DFT results

With HSE06, we obtain for TiRhCoPb (F-43m) (remark: not the ground state) a shear modulus (Hill average) of 52.66 GPa, a Young's modulus (Hill average) of 142.6 GPa, an elastic constant C11 of 201.8 GPa, an elastic constant C12 of 142.9 GPa, an elastic constant C44 of 77.60 GPa and a largest spin moment on one atom of 1.874 μB.
Calculations on Mo4CrSi3 (I4/mcm) with MACE-MPA-0 (machine-learned potential) yield a shear modulus (Hill average) of 106.6 GPa, a Young's modulus (Hill average) of 281.9 GPa, an elastic constant C11 of 420.8 GPa, an elastic constant C12 of 198.4 GPa, an elastic constant C13 of 178.0 GPa and an elastic constant C33 of 422.6 GPa.
Calculations on ordered Cd₀.₂₅Zn₀.₇₅Se (I-42m) with MACE-MPA-0 (machine-learned potential) yield a shear modulus (Hill average) of 21.21 GPa, a Young's modulus (Hill average) of 55.90 GPa, an elastic constant C11 of 67.25 GPa, an elastic constant C12 of 43.29 GPa, an elastic constant C13 of 43.26 GPa and an elastic constant C33 of 66.46 GPa.
With SevenNet-0 (machine-learned potential), we obtain for Rb₂TlAs (Amm2) (using the Cs₂TlAs cell parameters) (remark: doubtful: it relaxed to a cell whose proportions differ from the given one's by over 8%) a shear modulus (Hill average) of 4.53 GPa, a Young's modulus (Hill average) of 9.68 GPa, a Poisson's ratio (Hill average) of 0.067, a longitudinal speed of sound in a polycrystal of 1.537 km/s, a transverse speed of sound in a polycrystal of 1.047 km/s and an elastic Debye temperature of 95.39 K.
With PET-OMAD-S (machine-learned potential), we obtain for PbCd₄Se₅ (I-4) a shear modulus (Hill average) of 3.73 GPa, a Young's modulus (Hill average) of 10.90 GPa, an elastic constant C11 of 53.82 GPa, an elastic constant C12 of 43.47 GPa, an elastic constant C13 of 43.97 GPa and an elastic constant C33 of 55.98 GPa.
Calculations on Sr3Hg2Sn2 (Immm) with PET-MAD-S 1.6 (machine-learned potential) yield a shear modulus (Hill average) of 20.82 GPa, a Young's modulus (Hill average) of 52.08 GPa, a Poisson's ratio (Hill average) of 0.251, a longitudinal speed of sound in a polycrystal of 3.091 km/s, a transverse speed of sound in a polycrystal of 1.783 km/s and an elastic Debye temperature of 184.4 K.
With MACE-MPA-0 (machine-learned potential), we obtain for IrCoGa₂ (P4/mmm) a shear modulus (Hill average) of 65.28 GPa, a Young's modulus (Hill average) of 177.1 GPa, an elastic constant C11 of 269.6 GPa, an elastic constant C12 of 167.7 GPa, an elastic constant C13 of 177.4 GPa and an elastic constant C33 of 269.4 GPa.
With PET-MAD-S 1.6 (machine-learned potential), we obtain for Zr₄RhCu (Cmmm) a shear modulus (Hill average) of 41.84 GPa, a Young's modulus (Hill average) of 110.8 GPa, a Poisson's ratio (Hill average) of 0.325, a longitudinal speed of sound in a polycrystal of 4.598 km/s, a transverse speed of sound in a polycrystal of 2.343 km/s and an elastic Debye temperature of 291.4 K.
Calculations on ordered CsCaP₀.₅As₀.₅ (P4mm) (using the Cs₂Sr₂PAs cell parameters) with MACE-MPA-0 (machine-learned potential) yield a shear modulus (Hill average) of 6.72 GPa, a Young's modulus (Hill average) of 16.87 GPa, an elastic constant C11 of 31.81 GPa, an elastic constant C12 of 0.46 GPa, an elastic constant C13 of 9.76 GPa and an elastic constant C33 of 10.34 GPa.
Calculations on Ru₂VO₆ (P4₂/mnm) (using the Ta₂VO₆ cell parameters) with PET-OMat-S (machine-learned potential) yield a shear modulus (Hill average) of 62.72 GPa, a Young's modulus (Hill average) of 155.0 GPa, an elastic constant C11 of 145.7 GPa, an elastic constant C12 of 46.26 GPa, an elastic constant C13 of 77.06 GPa and an elastic constant C33 of 224.0 GPa.
Calculations on TiMnCoSn (F-43m) with PET-OMat-S (machine-learned potential) yield a shear modulus (Hill average) of 97.90 GPa, a Young's modulus (Hill average) of 244.2 GPa, an elastic constant C11 of 285.5 GPa, an elastic constant C12 of 98.62 GPa, an elastic constant C44 of 101.0 GPa and a Poisson's ratio (Hill average) of 0.247.
With PET-MAD-S 1.6 (machine-learned potential), we obtain for La₂GaAl₂Ge (P-6m2) a shear modulus (Hill average) of 38.23 GPa, a Young's modulus (Hill average) of 95.62 GPa, an elastic constant C11 of 123.4 GPa, an elastic constant C12 of 41.72 GPa, an elastic constant C13 of 42.73 GPa and an elastic constant C33 of 83.46 GPa.
With PET-OMat-S (machine-learned potential), we obtain for Ti₄CrN₄ (I4/m) a shear modulus (Hill average) of 126.4 GPa, a Young's modulus (Hill average) of 307.6 GPa, an elastic constant C11 of 326.8 GPa, an elastic constant C12 of 100.3 GPa, an elastic constant C13 of 81.94 GPa and an elastic constant C33 of 461.3 GPa.
With MACE-MPA-0 (machine-learned potential), we obtain for BiIrF₆ (R-3) a shear modulus (Hill average) of 15.91 GPa, a Young's modulus (Hill average) of 38.78 GPa, an elastic constant C11 of 42.10 GPa, an elastic constant C12 of 7.53 GPa, an elastic constant C13 of 17.54 GPa and an elastic constant C33 of 38.43 GPa.
With rev-vdW-DF2, we obtain for SnTeS₄ (P2/m) a shear modulus (Hill average) of 18.63 GPa, a Young's modulus (Hill average) of 46.84 GPa and a Poisson's ratio (Hill average) of 0.257.
With PET-OMat-S (machine-learned potential), we obtain for NiRh₂Cu₅ (Pmmm) a shear modulus (Hill average) of 57.91 GPa, a Young's modulus (Hill average) of 156.2 GPa, a Poisson's ratio (Hill average) of 0.349, a longitudinal speed of sound in a polycrystal of 5.060 km/s, a transverse speed of sound in a polycrystal of 2.437 km/s and an elastic Debye temperature of 352.5 K.
Calculations on Rb2CaMn2Te4 (C2/m) with PET-OMat-S (machine-learned potential) yield a shear modulus (Hill average) of 10.43 GPa, a Young's modulus (Hill average) of 26.41 GPa, a Poisson's ratio (Hill average) of 0.266, a longitudinal speed of sound in a polycrystal of 2.772 km/s, a transverse speed of sound in a polycrystal of 1.565 km/s and an elastic Debye temperature of 157.0 K.
With HSE06, we obtain for Ag₂SiTe₃ (Imm2) a shear modulus (Hill average) of 14.62 GPa, a Young's modulus (Hill average) of 39.35 GPa, a Poisson's ratio (Hill average) of 0.345, a longitudinal speed of sound in a polycrystal of 3.306 km/s, a transverse speed of sound in a polycrystal of 1.607 km/s and an elastic Debye temperature of 171.8 K.
With SevenNet-0 (machine-learned potential), we obtain for ZrNbO₄ (Pmmm) a shear modulus (Hill average) of 58.37 GPa, a Young's modulus (Hill average) of 159.6 GPa, a Poisson's ratio (Hill average) of 0.367, a longitudinal speed of sound in a polycrystal of 7.200 km/s, a transverse speed of sound in a polycrystal of 3.302 km/s and an elastic Debye temperature of 473.3 K.
With PET-OMat-S (machine-learned potential), we obtain for Hf₂Cr (C2/m) a shear modulus (Hill average) of 44.52 GPa, a Young's modulus (Hill average) of 119.6 GPa, a Poisson's ratio (Hill average) of 0.344, a longitudinal speed of sound in a polycrystal of 3.903 km/s, a transverse speed of sound in a polycrystal of 1.904 km/s and an elastic Debye temperature of 241.1 K.
With PBEsol, we obtain for LiBa2O6Br (Fm-3m) a shear modulus (Hill average) of 48.12 GPa, a Young's modulus (Hill average) of 122.8 GPa, an elastic constant C11 of 129.8 GPa, an elastic constant C12 of 72.30 GPa and an elastic constant C44 of 67.93 GPa.
Calculations on Ca₂Ni₆SiC (R-3m) with MACE-MPA-0 (machine-learned potential) yield a shear modulus (Hill average) of 46.47 GPa, a Young's modulus (Hill average) of 122.8 GPa, an elastic constant C11 of 174.8 GPa, an elastic constant C12 of 79.13 GPa, an elastic constant C13 of 91.07 GPa and an elastic constant C33 of 156.7 GPa.
Calculations on LaNiRuSi₂ (P4/nmm) with PET-OMat-S (machine-learned potential) yield a shear modulus (Hill average) of 59.46 GPa, a Young's modulus (Hill average) of 153.8 GPa, an elastic constant C11 of 210.6 GPa, an elastic constant C12 of 82.87 GPa, an elastic constant C13 of 91.61 GPa and an elastic constant C33 of 168.0 GPa.
With EAM (force field), we obtain for PtPd₃ (Cmmm) a shear modulus (Hill average) of 61.12 GPa, a Young's modulus (Hill average) of 169.0 GPa, a Poisson's ratio (Hill average) of 0.383, a longitudinal speed of sound in a polycrystal of 4.690 km/s, a transverse speed of sound in a polycrystal of 2.046 km/s and an elastic Debye temperature of 281.3 K.